Ga2AlB2Sb5 (R3m) was studied in r2SCAN, where its density equals 5.386 g cm⁻³, its average distance from each atom to its closest neighbor equals 2.446 Å, its a-axis length equals 4.096 Å, its lattice constant c equals 50.73 Å and its mean radius of the first coordination shell around the antimony site equals 2.513 Å.
BaS (R3m) was studied in r2SCAN, where its density equals 4.269 g cm⁻³, its average distance from each atom to its closest neighbor equals 3.196 Å, its a-axis length equals 4.432 Å, its lattice constant c equals 23.23 Å and its average Ba-site bond length (6 nearest neighbors) equals 3.209 Å. When BaS (Fm-3m) is measured, the density is 4.36 g/cm³.
Mn3CrRu4 (No. 229) was studied in PBEsol, where its density equals 10.10 g cm⁻³, its average distance from each atom to its closest neighbor equals 2.550 Å, its a-axis length equals 5.889 Å and its average Mn-site bond length (8 nearest neighbors) equals 2.550 Å.
Within PBEsol, PbCdSTe (No. 8) is found to have a density of 7.598 g cm⁻³, an average distance from each atom to its closest neighbor of 2.899 Å, an a-axis length of 7.274 Å, a unit cell dimension b of 4.199 Å, a lattice constant c of 13.93 Å and an interaxial angle β in the conventional cell of 100.0 °.
K2AuCuSe2 (No. 12) was studied in r2SCAN, where its density equals 4.400 g cm⁻³, its average distance from each atom to its closest neighbor equals 2.653 Å, its a-axis length equals 14.94 Å, its unit cell dimension b equals 4.840 Å, its lattice constant c equals 5.187 Å and its interaxial angle β in the conventional cell equals 91.11 °.
MgBeGeSiAs4 (No. 82) was studied in r2SCAN, where its density equals 4.154 g cm⁻³, its average distance from each atom to its closest neighbor equals 2.364 Å, its a-axis length equals 5.593 Å, its lattice constant c equals 11.08 Å and its average Mg-site bond length (4 nearest neighbors) equals 2.545 Å.
TlAlS2 (No. 15) was studied in r2SCAN, where its density equals 4.779 g cm⁻³, its average distance from each atom to its closest neighbor equals 2.457 Å, its a-axis length equals 9.893 Å, its unit cell dimension b equals 8.561 Å, its lattice constant c equals 5.974 Å and its interaxial angle β in the conventional cell equals 125.7 °.
Within r2SCAN, GeTiO4 (No. 65) is found to have a density of 5.143 g cm⁻³, an average distance from each atom to its closest neighbor of 1.909 Å, an a-axis length of 6.389 Å, a unit cell dimension b of 6.425 Å, a lattice constant c of 2.902 Å and an average Ti-site bond length (6 nearest neighbors) of 1.953 Å.
La2Ag2Al (Immm) was studied in PBEsol, where its density equals 7.039 g cm⁻³, its average distance from each atom to its closest neighbor equals 2.902 Å, its a-axis length equals 4.525 Å, its unit cell dimension b equals 5.920 Å, its lattice constant c equals 9.167 Å and its average La-site bond length (15 nearest neighbors) equals 3.491 Å.
Tl2LiAgThO4 (Cm) was studied in HSE06, where its density equals 7.316 g cm⁻³, its average distance from each atom to its closest neighbor equals 2.082 Å, its a-axis length equals 12.32 Å, its unit cell dimension b equals 3.725 Å, its lattice constant c equals 9.215 Å and its interaxial angle β in the conventional cell equals 118.4 °.
Within r2SCAN, GaAl7P8 (No. 156) is found to have a density of 2.560 g cm⁻³, an average distance from each atom to its closest neighbor of 2.369 Å, an a-axis length of 3.864 Å, a lattice constant c of 25.41 Å and an average P-site bond length (4 nearest neighbors) of 2.371 Å.
Within r2SCAN, In3Ga3As2Sb4 (P3m1) is found to have a density of 5.514 g cm⁻³, an average distance from each atom to its closest neighbor of 2.637 Å, an a-axis length of 4.384 Å, a lattice constant c of 21.54 Å and an average Ga-site bond length (4 nearest neighbors) of 2.641 Å.
B2S3 (No. 36) was studied in r2SCAN, where its density equals 2.723 g cm⁻³, its average distance from each atom to its closest neighbor equals 1.897 Å, its a-axis length equals 9.583 Å, its unit cell dimension b equals 5.671 Å, its lattice constant c equals 5.288 Å and its mean radius of the first coordination shell around the sulfur site equals 1.936 Å. Measurements on B2S3 (amorphous) find a density of 1.55 g/cm³ (298 K).
spinel Si3N4 (uniaxial strain ∥ [001]: +1.6%) was studied in r2SCAN, where its density equals 4.001 g cm⁻³, its average distance from each atom to its closest neighbor equals 1.805 Å, its d_min(Si–first shell) equals 1.778 Å, its distance from silicon to the furthest atom in its first coordination sphere equals 1.901 Å and its mean transverse normal strain equals -0.403 %. Experiment gives unstrained Si3N4 (γ, Fd-3m) a density of 3.93 g/cm³ (powder, X-ray density, X-ray diffraction).
Cs2Na3LiP2 (Pm) was studied in HSE06, where its density equals 2.761 g cm⁻³, its average distance from each atom to its closest neighbor equals 2.995 Å, its a-axis length equals 6.997 Å, its unit cell dimension b equals 4.858 Å, its lattice constant c equals 7.141 Å and its interaxial angle β in the conventional cell equals 90.63 °.
Within r2SCAN, Hg3CdSeTe3 (No. 25) is found to have a density of 7.198 g cm⁻³, an average distance from each atom to its closest neighbor of 2.764 Å, an a-axis length of 4.588 Å, a unit cell dimension b of 9.173 Å, a lattice constant c of 6.446 Å and an average Cd-site bond length (4 nearest neighbors) of 2.826 Å.
AlGa3O4 (No. 1) was studied in r2SCAN, where its density equals 4.109 g cm⁻³, its average distance from each atom to its closest neighbor equals 1.834 Å, its a-axis length equals 4.996 Å, its unit cell dimension b equals 5.003 Å, its lattice constant c equals 5.734 Å and its average bond length from Ga to its 3 closest atoms equals 1.907 Å.
Within r2SCAN, In3PAs2 (No. 44) is found to have a density of 5.278 g cm⁻³, an average distance from each atom to its closest neighbor of 2.589 Å, an a-axis length of 4.273 Å, a unit cell dimension b of 12.81 Å, a lattice constant c of 6.036 Å and an average In-site bond length (4 nearest neighbors) of 2.616 Å.
Within r2SCAN, ZrSc (No. 51) (SL with (m, n) = (1, 1)) is found to have a density of 4.745 g cm⁻³, an average distance from each atom to its closest neighbor of 3.174 Å, an a-axis length of 5.117 Å, a unit cell dimension b of 3.256 Å, a lattice constant c of 5.720 Å and an average bond length from Zr to its 12 closest atoms of 3.233 Å.
TaMoPt6 (P-6m2) was studied in r2SCAN, where its density equals 19.48 g cm⁻³, its average distance from each atom to its closest neighbor equals 2.731 Å, its a-axis length equals 5.545 Å, its lattice constant c equals 4.635 Å and its average Pt-site bond length (12 nearest neighbors) equals 2.798 Å.
Within r2SCAN, NbRuBi (No. 216) is found to have a density of 10.82 g cm⁻³, an average distance from each atom to its closest neighbor of 2.718 Å, an a-axis length of 6.277 Å and an average Bi-site bond length (4 nearest neighbors) of 2.718 Å.
Sn2GaSbS5 (No. 160) was studied in rVV10, where its density equals 4.420 g cm⁻³, its average distance from each atom to its closest neighbor equals 2.638 Å, its a-axis length equals 3.874 Å, its lattice constant c equals 51.09 Å and its average Ga-site bond length (6 nearest neighbors) equals 2.618 Å.
Eu2Co4AsP3 (No. 38) was studied in PBEsol, where its density equals 8.087 g cm⁻³, its average distance from each atom to its closest neighbor equals 2.373 Å, its a-axis length equals 5.444 Å, its unit cell dimension b equals 5.433 Å, its lattice constant c equals 9.824 Å and its average Co-site bond length (4 nearest neighbors) equals 2.235 Å.
Within r2SCAN, Cd4SSe3 (No. 215) is found to have a density of 5.325 g cm⁻³, an average distance from each atom to its closest neighbor of 2.599 Å, an a-axis length of 6.074 Å and an average Cd-site bond length (4 nearest neighbors) of 2.631 Å.
Ca4Zn4SiGe3 (No. 44) was studied in r2SCAN, where its density equals 4.304 g cm⁻³, its average distance from each atom to its closest neighbor equals 2.690 Å, its a-axis length equals 4.239 Å, its unit cell dimension b equals 16.55 Å, its lattice constant c equals 7.345 Å and its average bond length from Si to its 3 closest atoms equals 2.426 Å.
Within r2SCAN, Pd7Al (No. 225) is found to have a density of 10.89 g cm⁻³, an average distance from each atom to its closest neighbor of 2.750 Å, an a-axis length of 7.779 Å and an average Pd-site bond length (12 nearest neighbors) of 2.750 Å.
Within r2SCAN, NaInW2O8 (P-3m1) is found to have a density of 5.515 g cm⁻³, an average distance from each atom to its closest neighbor of 1.861 Å, an a-axis length of 5.830 Å, a lattice constant c of 6.479 Å and an average Na-site bond length (20 nearest neighbors) of 3.187 Å. As measured, NaInW2O8 (P2/c) has a density of 7.13 g/cm³.
CoRhO4 (No. 10) was studied in r²SCAN+D3(BJ), where its density equals 5.874 g cm⁻³, its average distance from each atom to its closest neighbor equals 1.888 Å, its average bond length from Co to its 6 closest atoms equals 1.873 Å and its average bond length from Rh to its 6 closest atoms equals 1.976 Å.
Within r²SCAN+D3(BJ), In3Ga3SeS2Te3 (No. 1) is found to have a density of 5.239 g cm⁻³, an average distance from each atom to its closest neighbor of 2.501 Å, an a-axis length of 6.764 Å, a unit cell dimension b of 6.773 Å, a lattice constant c of 8.147 Å and an average bond length from Se to its 3 closest atoms of 2.618 Å.
Within r2SCAN, CaRuCoAs2 (I-4m2) is found to have a density of 6.570 g cm⁻³, an average distance from each atom to its closest neighbor of 2.528 Å, an a-axis length of 3.948 Å, a lattice constant c of 11.35 Å and an average Ca-site bond length (16 nearest neighbors) of 3.322 Å.
Within r2SCAN, LiRh (P-6m2) is found to have a density of 6.974 g cm⁻³, an average distance from each atom to its closest neighbor of 2.644 Å, an a-axis length of 2.644 Å and an average Li-site bond length (12 nearest neighbors) of 2.644 Å. As measured, it has a = 2.649, c = 4.359 Å (LiRh type).
Zr4CN3 (Amm2) was studied in r2SCAN, where its density equals 6.886 g cm⁻³, its average distance from each atom to its closest neighbor equals 2.313 Å, its a-axis length equals 3.171 Å, its unit cell dimension b equals 5.806 Å, its lattice constant c equals 10.97 Å and its average Zr-site bond length (6 nearest neighbors) equals 2.336 Å.